First-principles data

At the RPBE on r²SCAN geometries level, In migration by the vacancy mechanism in MoC (P-6m2) (on Mo's site, paired with a vacancy of Mo, rich limits set by the pure elements or spontaneous vacancies, ignoring other compounds) (remark: the same calculation in r2SCAN missed its lab check; diffusion in real samples may be far faster) shows an activation energy of diffusion with equilibrium vacancies (Mo-rich) of 8.23 eV and an activation energy of diffusion with equilibrium vacancies (C-rich) of 7.87 eV.
According to optB88-vdW//rev-vdW-DF2, the reaction Ru(acac)2(CO)2* → Ru(acac)(CO)2* + acac* on Al-terminated RuAl(100) precovered with 14.9 Al per nm² (1.61 nm² cell, acac: acetylacetonate) (remark: the same calculation in rev-vdW-DF2 missed its lab check on clean surfaces' barriers; the program warned about an electronic state; an adsorbed state may be short-lived; the layer is metastable; DFT didn't follow the whole path) has an activation barrier from the adsorbed reactant of 0.41 eV.
At the rev-vdW-DF2 on r²SCAN+rVV10 geometries level, one N2 molecule on suspended single-layer 1H-MoS2 containing an S divacancy made of one vacancy per face, as close together as possible (remark: r2SCAN+rVV10 missed its lab check on the few such cases measured; the molecule can also react with the sheet) shows an adsorption energy (in its physisorption well, negative if bound) of -0.137 eV.
At the r2SCAN level, a regular O atom near the interface of SiO2 on Si0.5Ge0.5(001) strained to Si (0.1 Å into the Si0.5Ge0.5 from interface 2, total charge +1, reaction: H in a bond of the channel → H on the interface's O) (remark: one path at one site in one model; more than one step, with one saddle converged; not checked against measurements) shows a forward barrier of 1.61 eV and a reverse barrier of 1.51 eV.
At the HISS level, W on Hf's site next to a vacancy of O in monoclinic HfO2 (P21/c) (on the O site with 3 Hf neighbours at a mean 2.08 Å, net spin 2 μB at charge -2 and 1 μB at charge -3) (remark: the spin is unsure; such barriers missed their lab check, and real ones can be far lower) shows a classical capture barrier from the configuration-coordinate curves (electron capture at charge -2) of 0.00 eV and a Marcus capture barrier (electron capture at charge -2) of 0.00 eV.
According to r²SCAN+rVV10 with HSE06 band edges, the point defect Al(i) in stibnite (diantimony trisulfide) (remark: a lower state may be missing) has a transition level above valence band (+3/+1) of 1.03 eV and a transition level below conduction band (+3/+1) of 0.80 eV.
At the r²SCAN+rVV10 level, the band of the antisymmetric Al-O stretch of O bonded to two Al and Hf (mixed with the skeletal bend at Hf bonded to Cl and three O; 3 modes per cell) at the reacting site after the step O-H* + (O)2HfCl2* → (O)3HfCl* + HCl (earlier: HfCl4 binds at O-H and loses Cl as HCl, then the grafted group loses Cl as HCl to another O-H) on hydroxylated α-Al2O3(0001) (15.3 bridging OH/nm²) (supercell cross-section 1.4 nm²) (remark: the product may have lower forms) shows a mean length of the stretching bonds of 1.820 Å and a Cartesian force constant between the bond's two atoms (along the bond) of 8.8 eV/Å².
At the PBEsol on HSE06 geometries level, the N(B)–V(B) complex in h-boron nitride (No. 194) (at the measured lattice, charge 0, spin 1/2, about Cs symmetry, nucleus: N with 2 B at 1.39 Å, with the most spin) shows an isotropic ¹⁴N hyperfine coupling a of 88.1 MHz, an axial ¹⁴N hyperfine coupling b (A∥ = a + 2b) of 22.2 MHz, a quadrupole coupling eQVzz/h of ¹⁴N of 0.79 MHz and a net spin on the atom (in its Voronoi cell) of 0.460 electrons.
At the r²SCAN-D4/SMD//B3LYP-D4 level, the Si–H oxidation reaction between Si(OH)3-H and H2SO5 in water (+3 explicit H2O, [preassociated etchant] = 1 M, stepwise oxidation) (remark: this method missed its lab check; the change with temperature is unreliable) shows a log10 of the Eyring rate per bond in s⁻¹ (80 °C, 1 mol/L of preassociated etchant) of 4.5 and a log10 of the Eyring rate per bond in s⁻¹ (130 °C, 1 mol/L of preassociated etchant) of 4.4.
At the LAK + Landauer transport level, hydrogen impurity at the Σ5 (310)[001] symmetric tilt boundary in fcc aluminum (interstitial solute, N/A = 0.99 nm⁻²) (remark: the same calculation in r2SCAN missed its lab check on pure metals' clean boundaries; may not be converged) shows a specific resistance added to the clean boundary's of 0.009 fΩ m², a specific resistance of 0.359 fΩ m², a mean electron reflection probability of 33.6 % and a Landauer conductance per area of 0.9352 ×10¹⁵ S/m².
At the r²SCAN+rVV10 level, a C atom (in C4H10AlO; bonded to 3 H and C; one of 2 alike) of reacted AlMe2(OiPr) (split into C4H10AlO (on Ge and Si) and CH3 (on Si)) on bare Si0.5Ge0.5(100), with buckled dimers (p(2×2)) (coverage 0.82 per nm²) (remark: one random arrangement of the alloy; other products may be lower) shows a bond length C-H of 1.09 Å, a bond length C-C of 1.51 Å and a height above the adsorbate-free surface's top heavy atom of 2.3 Å.
According to harmonic transition-state theory on optB88-vdW//rev-vdW-DF2, MoO2F2* dissociation to MoOF2* + O* on F/Mo(110) with 10.7 F atoms/nm² (cell cross-section 1.12 nm^2) (remark: the same calculation in rev-vdW-DF2 missed its lab check on clean surfaces' barriers; the layer has a lower arrangement that the search missed; the layer rearranges into a higher form than its reference, and a lower one may exist; only an estimate, as no saddle converged; may be too fast, as any rise to the separated fragments isn't counted) has a log10 of the reaction probability per collision from the gas (300 °C, if the layer doesn't block it) of 0.0.
At the r²SCAN+rVV10 level, antipolar orthorhombic (Pbca) Hf0.75Zr0.25O2 doped with 3.12 cat.% Ca, charge-compensated by oxygen vacancies on 1.56% of the O sites (stress-free, Hf23Zr8CaO63 SQS supercell, one configuration) shows a mean Bader charge of Ca of 1.58 e, a mean Bader charge of Hf of 2.73 e, a mean Bader charge of Zr of 2.69 e and a mean Bader charge of O of -1.36 e.
At the r²SCAN+rVV10 level, the reaction Ni(PF3)3* → Ni(PF3)3(g) at the added Ni atom (originally bonded to 3 Ni) on Ni(111) slab with an adatom (1.30 nm^2 surface supercell) (remark: not checked against measurements; a state may be metastable) shows a desorption energy of the etch product of 3.10 eV.
At the r²SCAN with semicore states level, an O atom (bonded to 2 In and 1 Ga at 1.91 to 2.10 Å) in amorphous In-Ga oxide (In:Ga = 3:1) (defect-free, quenched sample 5) (remark: such values missed their lab check; a learned potential made the glass) shows a quadrupole coupling C_Q of ¹⁷O of 4.55 MHz.
At the HSE06-D3(BJ)//r²SCAN+rVV10 level, the reaction AsH2* + H* → AsH* + H2(g) (elimination from an adsorbed fragment; the group's H leaves with the other site's H) at two bonded surface atoms (Ge-AsH2 and Ge-H) on otherwise hydrogen-covered germanium (110) surface (periodic surface cell, 1.36 nm²) (remark: not checked against measurements) shows an activation barrier of 1.81 eV and an overall barrier (largest rise from any state to a later one, desorption included) of 1.81 eV.
According to DD-r²SCAN, the Al(Si)–Si(N) complex in β-trisilicon tetranitride (N site, CN = 3 (Si), d_avg = 1.73 Å, M = 0 μB (q = 0), 1 μB (q = -1), metastable at q = -1) (remark: one charge is never the lowest (negative U); the pair isn't bound at some charges; such values missed their lab check) has a relaxation energy (charge 0, from the geometry of charge -1) of 1.27 eV, a Huang Rhys factor (charge 0, from the geometry of charge -1) of 22, an effective phonon energy (charge 0, along the 0/-1 configuration coordinate) of 51 meV, a relaxation energy (charge -1, from the geometry of charge 0) of 1.48 eV, a Huang Rhys factor (charge -1, from the geometry of charge 0) of 44 and an effective phonon energy (charge -1, along the 0/-1 configuration coordinate) of 30 meV.
According to rev-vdW-DF2, Si2H6 adsorbed on Si-terminated CoSi2(111) precovered with 2.7 (Cp) per nm² (1.49 nm² cell) (remark: this method missed its lab check on clean surfaces; the search may have missed a lower arrangement of the layer) has an adsorption energy (negative if bound) of -0.36 eV.
According to r²SCAN + one-dimensional multiphonon theory with HSE06 coupling, the Be(Ga)–F(N) complex in gallium mononitride (GaN) (μ_tot(q = 0) = 1 μB, μ_tot(q = -1) = 0 μB) (remark: one charge is never the lowest (negative U); such values missed their lab check badly, and real capture can be far faster) has a direct multiphonon capture cross-section at 300 K (electron capture at charge 0) of 6.3e-16 cm².
According to r²SCAN+rVV10, EtOH adsorbed on bare diamond(100), with symmetric dimers (2×1) (adsorbed without dissociation, 0.99/nm²) (remark: a lower magnetic state wasn't used; at best metastable, as a reacted form is lower in r2SCAN+rVV10) has a shortest nonbonded distance from adsorbate H to surface C of 2.18 Å.
According to ωB97M-V//r²SCAN+rVV10, the ligand transfer F* + SnCl4 → Cl* + SnFCl3, which hands Cl to a top Zn atom (originally bonded to 5 F) on ZnF2 (110) surface (1.65 nm^2 surface supercell) (remark: r2SCAN+rVV10 missed its lab check on barriers; a higher saddle may lie on the way; the product has a lower form) has an overall barrier (largest rise from any state to a later one, desorption included) of 2.29 eV.
At the HSE06 ΔSCF on r²SCAN+rVV10 geometries level, an O atom (in C2H5O; bonded to C, and to Zr of the surface; accepting an H bond from O) of reacted EtOH (split into C2H5O (on Zr) and H (on O)) on clean monoclinic ZrO2(001) surface (adsorption density 0.93 nm⁻²) (remark: not checked against measurements; the surface is metastable, as it has a lower form; other products may be lower) shows a core-level O 1s binding-energy shift (relative to O bonded to H and C in gaseous EtOH) of -2.22 eV.
According to HSE06, Cu on Ti's site in anatase TiO2 (I41/amd) (net spin 5 μB at charge +2 and 4 μB at charge +1) (remark: the same atoms are lower as another defect; the host also self-traps holes; such energies were too low in their lab check) has a vertical photoionization energy (hole release from charge +2) of 1.74 eV.
At the LAK on r²SCAN geometries level, an In atom (neighbours O at 2.07, 2.08, 2.15 and 2.26 Å; nearest metal Ga at 2.93 Å; 2.93 Å from the defect) at an O vacancy holding one H (charge 0; as H on metal; the missing O was bonded to 4 In; nearest metals In at 2.1 Å, In at 2.1 Å, In at 2.1 Å, In at 2.6 Å and In at 2.9 Å) in non-crystalline In–Ga–Zn oxide with [In]:[Ga]:[Zn] = 3:2:1 (remark: not checked against measurements; a learned potential made the glass; it may ionize in a larger cell; the isotropic part lacks core polarization; this form is never the stable one in HSE06) shows an isotropic ¹¹⁵In hyperfine coupling of 1942 MHz, a principal ¹¹⁵In hyperfine value (smallest in size) of 1856 MHz, a principal ¹¹⁵In hyperfine value (middle in size) of 1860 MHz and a principal ¹¹⁵In hyperfine value (largest in size) of 2110 MHz.
According to ωB97M-V/SMD//B3LYP-D4, the Si-Ge hydrolysis step in acidic wet etching of SiGe (modeled by the Si(OH)3-GeH3 cluster) with aqueous H3O⁺ (extra explicit waters: 3, etchant: 1 M, mechanism: associative) (remark: this method missed its lab check; probably too high, as the hydronium must stay beside the bond; ωB97M-V's barriers for Ge and SiGe are far above those from measured etch rates) has a Gibbs energy barrier at 25 °C (largest rise from the reactants or any minimum reached first) of 124.5 kJ/mol, a log10 of the Eyring rate per bond in s⁻¹ (25 °C, 1 mol/L of etchant) of -9.0 and a log10 of the second-order Eyring rate constant per bond in L mol⁻¹ s⁻¹ (25 °C, dilute limit) of -9.0.
According to PBEsol on rescaled r²SCAN geometries, a freestanding 2.87-nm-thick (100)-oriented thin film of ScAl (No. 221) (17 atomic layers, Al-terminated on both sides, T = 300 K, transport along [011]) (remark: not checked against measurements) has a ballistic conductance per width (Fermi level shifted by -0.2 eV) of 15.8 G₀/nm, a ballistic conductance per width (Fermi level shifted by -0.1 eV) of 15.2 G₀/nm, a ballistic conductance per width (Fermi level shifted by +0.1 eV) of 13.7 G₀/nm and a ballistic conductance per width (Fermi level shifted by +0.2 eV) of 13.6 G₀/nm.
At the transition-state theory on HSE06//r²SCAN+rVV10 with r²SCAN+rVV10's prefactor level, a single S adatom on monolayer WSe2 (remark: the same calculation in r2SCAN+rVV10 missed its lab check on barriers; assumes that the spin changes freely along the path) shows a rate per path of hopping in the easiest direction (25 °C) of 9.5e-08 s⁻¹, a rate per path of hopping in the easiest direction (100 °C) of 0.0011 s⁻¹, a rate per path of hopping in the easiest direction (250 °C) of 46 s⁻¹ and a rate per path of hopping in the easiest direction (400 °C) of 17000 s⁻¹.
According to rev-vdW-DF2, the band of the rock of CH2 bonded to C and N (mixed with the rock of CH3 bonded to C; the highest in wavenumber of 3 such; 2 modes per cell) at the reacting site after the step O-H* + Hf(NEt2)4 → O-Hf(NEt2)3* + HNEt2 on (101) surface of α-cristobalite SiO2 with 4.9 Q³ silanols/nm² (supercell cross-section 1.6 nm²) (remark: not checked against measurements; the product may have lower forms) has an infrared intensity (per cell, field normal to the surface) of 8.8 km/mol.
According to PBEsol (partly with r²SCAN force constants) + T-matrix and Boltzmann transport, the point defect C(N) in aluminium nitride (AlN) (charge state +5, off-site C (interstitial–vacancy-like), free-carrier scattering neglected, defect concentration 1×10²⁰ cm⁻³) (remark: the same calculation in r2SCAN missed its lab check on dopants that give free carriers) has a mean phonon-defect scattering rate from the mass change alone (2 THz) of 0.00070 ns⁻¹, a mean phonon-defect scattering rate from the mass change alone (3 THz) of 0.0035 ns⁻¹, a mean phonon-defect scattering rate from the mass change alone (4 THz) of 0.011 ns⁻¹, a mean phonon-defect scattering rate from the mass change alone (6 THz) of 0.066 ns⁻¹, a mean phonon-defect scattering rate from the mass change alone (8 THz) of 0.25 ns⁻¹ and a mean phonon-defect scattering rate from the mass change alone (12 THz) of 0.16 ns⁻¹.
According to ωB97M-V/C-PCM//B3LYP-D4, the SiF3(OGa(OH)2(H2O)) → SiF3(OP(O)(OH)2) step in water (H3PO4 consumed, Ga(OH)3(H2O) produced) (undissociated solutes at 1 mol L⁻¹ in pure water, no explicit solvent molecules) (remark: checked against only a few measurements) has a Gibbs energy of reaction at 25 °C of 46.1 kJ/mol.
According to r²SCAN+rVV10, the band of the Si-N stretch of NH2 bonded to Si (3 modes per cell) at the reacting site before the step N-H* + SiMe3(NMe2) → N-SiMe3* + HNMe2 on Si(100)-(2×1), with one NH2 and one H on each dimer, and every NH2 on the same side of the row (1.2 nm² cell) has a harmonic wavenumber of the band's lowest mode of 796 cm-1 and a harmonic wavenumber of the band's highest mode of 810 cm-1.
At the r²SCAN+rVV10 level, a neutral P atom on N's site in clean AlN(0001) (2×2) Al-adatom surface (slab area 1.00 nm² per cell) shows a mean length of the P atom's bonds to the host (in the second atomic layer) of 2.32 Å and a mean length of the P atom's bonds to the host (in the sixth atomic layer) of 2.18 Å.